At the DFT-PBEsol level, substitutional N on the O site in Sc₃GaO in No. 221 (1/7 substitution) shows a density of states within about 0.4 eV of the Fermi level of 0.575 states/eV per atom. At the r2SCAN+D3(BJ) level, a neutral N vacancy (next to 1 Nb and 5 Zr) in Zr₅NbCN₅ in No. 123 (48-atom supercell) shows a density of states within about 0.4 eV of the Fermi level of 0.297 states/eV per atom. At the DFT-r2SCAN level, the (11-20) surface of Hf2ZnC in R-3m (9.7 Å film) shows a work function of 3.29 eV. According to DFT-r2SCAN, the (110) surface of ThNiPb in F-43m (9.3 Å film) has a surface energy of 1.34 J/m². At the PBEsol+SOC level, CoPt₇ in No. 225 (remark: doubtful: it includes the strain energy of another functional's geometry) shows an energy of mixing from Co and Pt in the Fm-3m structure of -10.35 meV/atom. At the DFT-r2SCAN level, Sc₅Co₄Sn in No. 123 (remark: doubtful: it relaxed to a cell whose proportions differ from the given one's by over 8%) shows a density of states within about 0.2 eV of the Fermi level of 0.321 states/eV per atom, a spin polarisation near the Fermi level of 28.53 %, a shear modulus (Hill average) of 56.76 GPa, a Young's modulus (Hill average) of 141.4 GPa, an elastic constant C11 of 169.7 GPa and an elastic constant C12 of 44.58 GPa. At the r2SCAN+D3(BJ) level, a neutral Y vacancy (site 1 of 2) in Y3Sc4N7 in R-3m (42-atom cell) (remark: doubtful: the moment doesn't fit the electron count, so bands are partly filled on this k-mesh) shows a calculated widest gap near the Fermi level of 0.688 eV and a calculated gap between filled and empty levels of 0.000 eV. According to DFT (LDA), neutral P on the Ga site (4-fold site) in Ga₂Al₄N₃P₃ in No. 8 (24-atom supercell, elemental reference states) (remark: doubtful: it includes the strain energy of another functional's geometry) has a defect formation energy of 2.05 eV. At the GAM level, HfZr2 in Cmcm shows a density of states within about 0.2 eV of the Fermi level of 0.898 states/eV per atom. According to DFT-HSE06, FrLiHgSe₂ in No. 119 has a mean electron mass of 0.15 electron masses. At the r2SCAN+SOC level, the (100) surface of W2B3 in Imm2 (7.6 Å film) shows a work function of 5.10 eV. According to r2SCAN+SOC, a neutral Mg self-interstitial in Mg₆Ga₅N in No. 167 (24-atom supercell, elemental reference states) (remark: doubtful: it includes the strain energy of another functional's geometry) has a defect formation energy of 1.35 eV.